* polar Pca2₁ phase of HfO2 with 6.25 cat.% Gd and compensating vacancies on 1.56% of O sites, (001)-oriented film at 0% epitaxial strain, biaxial, one Hf30Gd2O63 special quasirandom structure, uniform switching through the t-phase: r2SCAN (remark: the same calculation in r2SCAN+rVV10 missed its lab check; real films switch at far lower fields) homogeneous-switching coercive field from the path's steepest slope, forward 14.3 MV/cm, intrinsic coercive field from the maximum slope of the switching path, backward 12.0 MV/cm
* Be/Ge co-doped zinc-blende AlN (16.7% Be and 16.7% Ge, as fractions of cation sites), fully relaxed Al32Be8Ge8N48 supercell, one special quasi-random structure: r2SCAN+rVV10 ECN of Al 4.0, average bond length of Al 1.880 Å, ECN of Ge 4.0, average bond length of Ge 1.866 Å, ECN of Be 3.9, average bond length of Be 1.807 Å
* single Pb atom on freestanding monolayer 1H-MoSe2 with a V_Mo defect, at its adsorption site: r2SCAN+rVV10 (remark: this method missed its lab check) atom-to-midplane distance of the sheet 3.09 Å
* monoclinic (P21/c) HfO2 with La on 3.12% of the cation sites, Y on 3.12% of the cation sites and compensating vacancies on 1.56% of the O sites, stress-free, one quasi-random Hf30LaYO63 cell: r2SCAN+rVV10 mean static relative permittivity at constant strain 17.7, lowest principal static κ at fixed strain 14.9, intermediate principal static dielectric constant at constant strain 18.6, largest eigenvalue of the static dielectric tensor at fixed strain 19.6
* beta-Ga2O3, (Be_Ga + Ti_Ga) complex, lowest-energy configuration for each charge state: HSE06 (remark: the supercell may bias an open shell's anisotropy; not checked against measurements) dE_f/dε_∥ ((001) biaxial strain, tension positive, charge state -1, EF = E_VBM) 49 meV/%, dE^f/dε under [100] uniaxial tension, charge state -1, EF = EV 7 meV/%
* TaN [P-6m2], Ir_i: RPBE on r2SCAN geometries (remark: not checked against measurements; it pushes an atom of N off its site) E_sol(Ir) vs. bulk Ir 11.56 eV
* Sn-doped α-Ga2O3 (R-3c) with 3.12% of the Ga sites substituted (1.3×10²¹ cm⁻³), periodic charge-neutral doping, pristine r2SCAN lattice constants, SOC not included: TASK on r2SCAN geometries (remark: not checked against measurements) cell volume times rms matrix element of the dopant potential between conduction states separated by 0.70 Å⁻¹ and lying 1.31 eV from the band edge 110 eV Å³
* Si–N bond cleavage by aqueous HF2⁻ in the silicon nitride cluster model SiF3-N(SiH3)2, A-type (associative) path, +1 explicit H2O, 1 M etchant: ωB97M-V/SMD//B3LYP-D4 (remark: this method missed its lab check; with so few waters the separated reactants lie too high, so the etchant seems too reactive) electronic energy of the pre-reaction complex with respect to the separated reactants -23.6 kJ mol⁻¹, electronic energy of intermediate 1 (adduct) referenced to the infinitely separated reactants -89.5 kJ mol⁻¹, electronic energy of the second transition state relative to the separated reactants (Si-O forms and 2 H transfers) -48.8 kJ/mol, INT2 (adduct) electronic energy relative to infinitely separated reactants -109.3 kJ mol⁻¹, E_elec(TS3, Si–N cleavage) − ΣE_elec(isolated reactants) -100.0 kJ mol⁻¹, Eel(product complex) − Eel(separated reactants) -143.8 kJ mol⁻¹
* otherwise uncovered (10-10) surface of AlN, reaction H2(g) + C2H5* → H* + C2H6(g) (exchange with a surface group; the molecule's H atom bonds to the surface group's C atom, and the rest of the molecule stays on the surface) at a surface Al atom, neighbouring N atom carrying H, lateral cell area 1.23 nm²: HSE06-D3(BJ)//r2SCAN+rVV10 (remark: not checked against measurements) adsorption energy of the reactant before it reacts (negative values mean binding) -0.32 eV, energy of reaction between isolated reactants and isolated products -0.07 eV, reaction energy ΔE, separated reactants → adsorbed products (before desorption) -0.62 eV, energy of desorption of the gaseous product 0.55 eV
* α-cristobalite SiO2(101) at a single-silanol coverage of 4.9 groups/nm², etch step (*O)2SnF2 + HF(g) + H2O(g) → (*O)SnF3···*OH + H2O(g) (HF adding across the Sn-O back bond, with H2O as the proton's relay; once the site has reacted with 1 HF; Sn in place of the reacting Si atom; the site also has a dative bond to *OH), periodic slab with a lateral area of 1.63 nm²: r2SCAN+rVV10 (remark: not checked against measurements) coadsorption energy E_coads of both reactant molecules (negative = bound) -1.91 eV
* dissociation of adsorbed CH2N(CH)CH2CH2N into adsorbed CHN(CH)CH2CH2N and H on the Co/Si-terminated CoSi2(110) surface: harmonic transition-state theory on RPBE//rev-vdW-DF2 log10 of the rate constant of the forward reaction in s⁻¹ at 200 °C 8.6, log10 of the rate constant of the forward reaction in s⁻¹ at 300 °C 9.5, log10 of the rate constant of the forward reaction in s⁻¹ at 400 °C 10.1, log10 of the site-normalized backward rate constant in s⁻¹ at unit coverages, 300 °C 7.7
* otherwise H-covered Si(110), reaction PH3(g) → PH2* + H* (dissociative adsorption) at two top atoms that face each other across a trough (bare Si and bare Si), 1.25 nm² cell: r2SCAN+rVV10 (remark: not checked against measurements) adsorption energy of the reactant before it reacts (negative values mean binding) -0.97 eV, ΔE_rxn from the separated reactants to the product -2.50 eV
* a bilayer of BiTeI (I-Bi-Te from the bottom) on BiTeI (Te-Bi-I from the bottom) midway between AbC AcB and AbC BaC stacking, sites lettered from the bottom, anions in capitals: LDA (remark: not checked against measurements) total energy minus that of the AbC AcB-stacked structure 18.85 meV per unit cell, interlayer spacing d (between the facing atomic planes) 3.262 Å
* reaction SiF3-OAl(OH)2(H2O) + H2O assisted by H3PO4 (aqueous Si–O cleavage, Al silicate cluster model), 3 additional explicit water molecules, 1 M etchant, associative pathway, not the lowest path found: r2SCAN-D4/SMD//B3LYP-D4 (remark: this method missed its lab check; the metal has fewer neighbors than in many solids, so may react far more easily than its film; the metal may hold too few waters; forms with a further bridge, which can be much lower, were left out) Gibbs free energy of activation ΔG‡ at 25 °C for the greatest climb from the reactants or any previously reached minimum 54.6 kJ mol⁻¹
* HF2⁻-induced Si-Si cleavage of Si(OSiH3)(SiH3)2-SiH3 in water (a cluster model of the Si side of the Si/native oxide interface), associative pathway, 3 additional explicit waters, etchant concentration 1 mol/L: r2SCAN-D4/SMD//B3LYP-D4 (remark: this method missed its lab check; the change with temperature is unreliable) log₁₀(k_TST/s⁻¹) per bond (80 °C, [etchant] = 1 M) -0.4
* amorphous gallium zinc oxide with an atomic Ga:Zn ratio of 2:1, Ga atom (bonded to 4 O; 2.88 Å from the defect) at interstitial H (charge -1; as H on metal; nearest metals Ga at 1.6 Å, Zn at 2.1 Å, Ga at 2.3 Å, Ga at 2.9 Å and Ga at 3.1 Å): r2SCAN (remark: not checked against measurements; a learned potential made the glass; usually not the lowest form at this charge; includes a lasting rearrangement of the glass; without the cell's charged background, about 0.2 eV higher per unit of positive charge; with the core hole its sign may differ) initial-state Ga 1s binding energy relative to the average for gallium in the defect-free film -0.32 eV, initial-state Ga 1s core-level binding energy shift relative to the same atom in the defect-free structure -0.28 eV
* β-Si3N4(0001) surface terminated with 6.0 NH2 and 6.0 NH per nm², band of the rock of NH2 bonded to Si (mixed with the motion of the slab's own bonds; Si-N stretch of NH2 bonded to Si; the higher in wavenumber of 2 such; 5 modes per cell) at the reacting site before the step N-MoF5* + N2H4 → N-MoF4(NHNH2)* + HF (earlier: MoF6 binds at N-H and loses F as HF; one surface proton had also moved), lateral cell size 1.5 nm²: r2SCAN+rVV10 (remark: such values missed their lab check in r2SCAN+rVV10) harmonic vibrational frequency (intensity-weighted average) 869 cm^-1, harmonic frequency of the deuterated isotopologue (D replacing H) 714 cm^-1
* acidic hydrolytic scission of Si-H in the SiGe cluster model SiH2(GeH3)-H by H3O⁺ in water, extra explicit H2O: 3, etchant: 1 mol/L, pathway: direct, no adduct: ωB97M-V/C-PCM//B3LYP-D4 (remark: this method missed its lab check; probably too high, as the hydronium must stay beside the bond) free energy of the pre-reaction complex with respect to the isolated reactants at 25 °C 47.6 kJ mol⁻¹, Gibbs free energy of activation for Si–O bond formation, Si–H bond cleavage and 3 H transfers at 25 °C relative to the separated reactants 131.3 kJ mol⁻¹, ΔG(separated reactants → product complex) at 25 °C -4.9 kJ mol⁻¹
* rutile TiO2 [P4_2/mnm], Rh_Ti, charge +1, spin 1, about Cs symmetry, nucleus: Ti with 6 O at 1.82 to 2.16 Å, 3.66 Å from the atom with the most spin, mean of 2 alike: HSE06 (remark: hardly checked against measurements for such a metal) smallest-magnitude principal value of the ⁴⁷Ti hyperfine tensor -0.17 MHz, ⁴⁷Ti hyperfine matrix eigenvalue with the second-largest absolute value 0.72 MHz, principal titanium-47 hyperfine parameter of greatest magnitude 0.79 MHz, core correction A1c to the isotropic ⁴⁷Ti HFCC -0.17 MHz
* gas-phase formation of AlH(CH3)2 and SiCl(CH3)3 from Al(CH3)2Cl and SiH(CH3)3 via ligand exchange: ωB97X-D3(BJ) 298 K reaction entropy at 1 bar -1.1 J/(mol K), change in zero-point energy on reaction -4.9 kJ mol⁻¹
* amorphous In2O3 (a-In2O3), In atom (bonded to 6 O; 3.18 Å from the defect) at interstitial H (charge -1; as a hydroxyl; nearest metals In at 2.7 Å, In at 2.8 Å, In at 2.9 Å, In at 3.2 Å and In at 3.7 Å): r2SCAN (remark: not checked against measurements; a learned potential made the glass; metals trap two of the electrons, and in HSE06 such forms are almost never as stable as charge +1; without the cell's charged background, about 0.2 eV higher per unit of positive charge; with the core hole its sign may differ) initial-state In 1s binding energy relative to the average for indium in the defect-free film 0.23 eV, initial-state In 1s core-level binding energy shift relative to the same atom in the defect-free structure 0.26 eV
* TiSi2 [Fddd], diffusion of interstitial Mg, lattice constants ordered as a < b < c: PBEsol on r2SCAN geometries (remark: not checked against measurements) energy barrier for migration parallel to [101] 0.59 eV, ΔE (true interstitial − most stable form, on a host atom's site) 0.50 eV
* GaP, (Si_Ga + Si_Ga) complex, charge 0, Cs symmetry, local vibrational mode: the highest of 6, shared by the defect's Si and Si: r2SCAN (remark: the structure may be metastable in r2SCAN) fraction of the mode's kinetic energy on the defect Si atom that is closer to its nearest P 0.40, kinetic energy distribution (KED) fraction for one phosphorus atom 2.26 Å from the defect's silicon 0.30, modal KE fraction on the defect Si with the larger d_min(Si–P) 0.19, fraction of the mode's kinetic energy on a P atom 2.27 Å from the defect's Si atom (larger fraction of 2 such atoms) 0.04, fraction of the mode's kinetic energy on a P atom 2.27 Å from the defect's Si atom (smaller fraction of 2 such atoms) 0.04, angle between the vibrational displacement and a ⟨111⟩ axis for the defect Si whose nearest P is closer 17 deg
* F/4H-SiC(11-20) at 18.6 F per nm², starting from the bare surface, lateral cell area of 1.07 nm²: r2SCAN+rVV10 (remark: a rebuilt layer, which a real surface needn't reach) Bader charge state (average net charge) of newly added F attached to 1 Si -0.86 e, d_F-Si (avg.), added F bound to 1 Si 1.575 Å